MACE-MPA-0 (machine-learned potential) gives BaCoPtAs2 [I-4m2] (remark: not the ground state) a volume of 21 Å3/atom.